[r2SCAN] V₃Si₀.₂₅Ga₀.₇₅ (space group Pm3̄n, No. 223), chemically disordered alloy: heat of formation = -0.31 eV atom⁻¹
[r2SCAN] hexagonal Ba₂Mo₃As₃ (space group P6̄m2, No. 187), neutral V(Mo), Wyckoff 3k, frac. coords. 0.58 0.42 0.5, μ_Mo at the Mo-rich limit: formation energy = 2.68 eV
[HSE06] monoclinic BaCr(PO₄)₂ (112̄) (space group C2/m, No. 12), terminated by O over O and 2 O, from the bulk band edges: electron affinity χ = 6.79 eV
[r2SCAN with HSE06 band edges] monoclinic Li₆Ho(BO₃)₃ (space group P2₁/c, No. 14), Mg(Ho) (remark: further charges may be stable): photoluminescence linewidth at 300 K for recombination of a conduction-band electron with the defect in charge state 0 = 0.91 eV
[r2SCAN] orthorhombic KVO₃ (120) (space group Pbcm, No. 57), terminated by O over O and O, from the bulk band edges: electron affinity χ = 4.30 eV
[r2SCAN with HSE06 band edges] orthorhombic MgZn₃O₄ (space group Pmn2₁, No. 31), V(Zn), Wyckoff site 2a, x = 0, y = 0.83, z = 0.5: zero-phonon line (ZPL) for electron capture at q = -1 = 1.31 eV, Franck–Condon shift for electron capture at charge -1 = 0.67 eV, average phonon energy ⟨ħω⟩ for electron trapping at a defect of charge -1 = 54 meV, Huang–Rhys factor S (lower bound, electron capture, q = -1) = 12.3, configuration-coordinate crossing-point barrier for electron capture by the -1 charge state = 0.15 eV, emission peak energy for radiative electron capture in charge state -1 = 0.64 eV
[HSE06] triclinic C₂₆H₂₀N₄O₁₈Tb₂ (101̄) (space group P1̄, No. 2), terminated by H (out of CH) over 2 H (out of CH₂O), O, a half-occupied layer of C₂H₂O₂, CO (out of CH₂O), C (out of CH) and C₂H, from the bulk band edges (remark: 4f levels left out): VBM depth below vacuum = 7.45 eV
[r2SCAN] X2-Lu₂SiO₅ (001), terminated by Lu over O and O, from the bulk band edges: electron affinity χ = 0.94 eV
[r2SCAN] Ca2LaSbO6 (space group P21/c), (10-1) surface, ending in O over O, O and Ca2LaSb, from the bulk band edges: electron affinity χ = 1.56 eV
[r2SCAN with HSE06 band edges] triclinic Bi₄V₂O₁₁ (space group P1̄, No. 2), N(O), Wyckoff site 1a, x = 0, y = 0, z = 0: E(2+/3+) - E_VBM = 0.24 eV, E_CBM - E(2+/3+) = 3.06 eV
[HSE06] Na4CdU3N8 (space group R-3m), O on N's site, site 18h at 0.15 0.85 0.1: E(0/+) - E_VBM = 1.24 eV, E_CBM - E(0/+) = 1.04 eV
[HSE06] monoclinic Ba₂SnTe₂S₂ (100) (space group P2₁/m, No. 11), terminated by Te over Te and Sn, from the bulk band edges: electron affinity χ = 4.01 eV
[HSE06] triclinic SeS (001) (space group P1, No. 1), terminated by a half-occupied layer of Se over Se, S and Se, from the bulk band edges: VBM depth below vacuum = 5.61 eV
[r2SCAN+rVV10 with HSE06 band edges] orthorhombic BaAg₂SnSe₄ (space group I222, No. 23), V(Sn): E(−/0) - E_VBM = 0.03 eV, E_CBM - E(−/0) = 0.83 eV, E(2−/−) - E_VBM = 0.13 eV, E_CBM - E(2−/−) = 0.74 eV
[HSE06] Pb3GeO5 (space group P21), C on O's site, site 2a at 0.2 0.54 0.4: E(2+/4+) - E_VBM = 0.57 eV, E_CBM - E(2+/4+) = 2.73 eV, E(+/2+) - E_VBM = 1.68 eV, E_CBM - E(+/2+) = 1.62 eV, E(2−/−) - E_VBM = 2.08 eV, E_CBM - E(2−/−) = 1.22 eV
[HSE06] monoclinic PdSeO₄ (space group C2/c, No. 15), C(O), Wyckoff position 8f (0.02, 0.23, 0.08): E(0/+) - E_VBM = 0.72 eV, E_CBM - E(0/+) = 2.58 eV
[HSE06] rhombohedral SrCaNF (space group R3m, No. 160), Co(Ca): E(+/2+) - E_VBM = 0.29 eV, E_CBM - E(+/2+) = 2.56 eV, E(0/+) - E_VBM = 1.32 eV, E_CBM - E(0/+) = 1.53 eV, E(−/0) - E_VBM = 2.40 eV, E_CBM - E(−/0) = 0.45 eV
[HSE06] rhombohedral SrCaSe₂ (213̄4) (space group R3̄m, No. 166), terminated by SrCaSe₂ over SrCaSe₂, from the bulk band edges: VBM depth below vacuum = 5.10 eV
[r2SCAN with HSE06 band edges] orthorhombic TlTaS₃ (space group Pnma, No. 62), W(Ta): PL FWHM (300 K, hole capture, initial charge 0) = 0.33 eV
[HSE06] tetragonal BaO₂ (001) (space group I4/mmm, No. 139), terminated by O over Ba, from the bulk band edges: electron affinity χ = 1.59 eV
[r2SCAN+rVV10] monoclinic SrAl₂SiS₆ (131) (space group C2/c, No. 15), terminated by S over Sr: surface energy per unit area = 0.55 J/m^2
[r2SCAN] hexagonal Zr₅Sb₃S (space group P6₃/mcm, No. 193), Au at infinite dilution (remark: it replaces Sb): enthalpy of solution at saturation = 0.32 eV, volume change ΔV = -3.5 Å³ per solute atom
[r2SCAN+U] gaspéite (NiCO₃), (011̄8) surface plane, terminated by O over NiCO, from the bulk band edges: electron affinity χ = 3.22 eV
[r2SCAN] tetragonal Mg₄NiPt₃ (100) (space group I4/mmm, No. 139), terminated by Mg₄NiPt₃ over Mg₄NiPt₃: azimuthally averaged tensile surface stress = 1.9 N/m